DFT results

We ran GGA-PBEsol on HfSnSe4 [Imma] and found that its calculated band gap E_g is 0.00 eV. We ran r²SCAN on a (11-20)-oriented trigonal ordered Si0.5Ge0.25Sn0.25 surface [P3m1] (8.2 Å thick hydrogen-passivated film) and found that its CBM depth below vacuum is 3.28 eV. We ran PBE+D3(BJ) on an ultrathin sheet of monoclinic TiSnS3Se [Pm] (layer count 2) and found that its density of states within about 0.2 eV of the Fermi energy is 0.202 states/eV per atom. We ran PBE+D3 on a neutral selenium vacancy defect (Vac(Se)) (site 3 of 3) in a sheet of ordered GeS0.5Se1.5 (36-site supercell) and found that its density of states within about 0.4 eV of the Fermi energy is 0.212 states/eV per atom. We ran GGA-PBE on cubic MnFePtGa [F-43m] and found that its net spin moment is 1.04 μ_B/atom. We ran HSE on a neutral Sb-on-Bi antisite (next to 1 Se and 5 Te) in a sheet of Bi3SbSeSTe4 (20-atom cell) (remark: doubtful) and found that its ionisation energy is 5.48 eV. We ran HSE06@PBE on the (010) surface of Cd3HgZnTe5 [Cm] (6.8 Å film) and found that its calculated band gap E_g is 2.09 eV. When a (0001)-oriented corundum-type Ga2O3 surface (4.5 Å thick film) is calculated with BLYP, the calculated band gap E_g is 2.41 eV. As measured, bulk Ga2O3 (α, corundum, R-3c) has a band gap of 5.1 eV.